Simulation summary

Ti3VSi2N2 (P-3m1), lattice fixed to that of Ti3VAl2N2 by N12 → density of states within about 0.4 eV of the Fermi level 0.617 states/eV per atom
TiTa2VS8 (P2/m) by rVV10 → density of states within about 0.4 eV of the Fermi level 0.519 states/eV per atom, spin polarisation near the Fermi level 25.54 %, shear modulus (Hill average) 30.25 GPa, Young's modulus (Hill average) 73.57 GPa, largest spin moment on one atom 1.306 μB, Poisson's ratio (Hill average) 0.216
Nb3Ru5Ni4 (Pmmm), -2% biaxial strain in the (100) plane by AM05 → density of states within about 0.4 eV of the Fermi level 0.853 states/eV per atom
PbSi2 (P3m1) by WC → density of states within about 0.4 eV of the Fermi level 0.161 states/eV per atom
SrCa3MgIn3 (R3m), R3m order with 25% unlike pairs by DFT (PBEsol) → density of states within about 0.4 eV of the Fermi level 0.541 states/eV per atom, energy relative to the R3m order with 50% unlike pairs 3.893 meV/atom
ordered Hf0.8Zr0.2Se1.6Te0.4 (P3m1), at 8 GPa by OFR2 → density of states within about 0.4 eV of the Fermi level 0.197 states/eV per atom
Au2ZnGa3 (Pn-3m) by r2SCAN+SOC (remark: doubtful) → density of states within about 0.4 eV of the Fermi level 0.330 states/eV per atom
ordered W0.75Mo0.25Si2 (Cmmm) by DFT (PBEsol) → density of states within about 0.4 eV of the Fermi level 0.131 states/eV per atom
NiAg8In5 (Amm2), at 20 GPa by DFT (PBEsol) → density of states within about 0.4 eV of the Fermi level 0.296 states/eV per atom
LaGa3 (I4/mmm), lattice fixed to that of YGa3 by DFT (PBEsol) → density of states within about 0.4 eV of the Fermi level 0.599 states/eV per atom
Co5GaC2 (Immm), +1% biaxial strain parallel to (001) by DFT (PBEsol) → density of states within about 0.4 eV of the Fermi level 0.870 states/eV per atom, largest spin moment on one atom 0.865 μB, energy relative to the unstrained cell 2.022 meV/atom, mean in-plane stress, positive in tension 3.239 GPa
Nb5Ir7 (Pmm2), at 4 GPa by DFT (PBEsol) (remark: doubtful: the average over energy may be far from the value at the Fermi level itself, and can even change the other way) → density of states within about 0.4 eV of the Fermi level 0.796 states/eV per atom
ordered PtGe0.5Sn0.5 (Fdd2) by hybrid DFT (HSE06) → density of states within about 0.4 eV of the Fermi level 0.319 states/eV per atom
Cu3Ag6In2 (C2/m) by MS1 → density of states within about 0.4 eV of the Fermi level 0.287 states/eV per atom
TaMo2 (P63/mmc) by DFT (r2SCAN) → density of states within about 0.4 eV of the Fermi level 0.899 states/eV per atom
Fe5Ge2 (Ibam), (001)-plane biaxial strain: +2%, cell clamped out of plane by hybrid DFT (HSE06) → density of states within about 0.4 eV of the Fermi level 0.367 states/eV per atom, spin polarisation near the Fermi level -31.73 %, largest spin moment on one atom 2.975 μB
V4ZrS10 (P-3m1), -2% biaxial strain parallel to (0001) by DFT (LDA) → density of states within about 0.4 eV of the Fermi level 0.653 states/eV per atom, spin polarisation near the Fermi level 0.49 %, largest spin moment on one atom 0.048 μB
TaGe2 (tantalum digermanide) (Pnma), +0.5% [100] uniaxial strain by DFT (PBEsol) → density of states within about 0.4 eV of the Fermi level 0.464 states/eV per atom, energy relative to the unstrained cell 0.216 meV/atom, uniaxial stress, positive in tension 1.047 GPa
Ga6AlN6Sb (R3m) by DFT (PBEsol) → density of states within about 0.4 eV of the Fermi level 0.096 states/eV per atom
SrAuIn (Pnma) by hybrid DFT (HSE06) → density of states within about 0.4 eV of the Fermi level 0.381 states/eV per atom
ordered PtSe0.25S1.25Te0.5 (P1) by r2SCAN+D3(BJ) → density of states within about 0.4 eV of the Fermi level 0.204 states/eV per atom
CuS (copper monosulfide) (P21/c), lattice fixed to that of AuS by DFT (LDA) → density of states within about 0.4 eV of the Fermi level 0.550 states/eV per atom
Ni6CoSi7 (P4/mmm) by DFT (r2SCAN) → density of states within about 0.4 eV of the Fermi level 0.335 states/eV per atom
C10H6As4O4 (Fmmm), +1.2% biaxial strain parallel to (001) by r2SCAN+D3(BJ) → density of states within about 0.4 eV of the Fermi level 0.052 states/eV per atom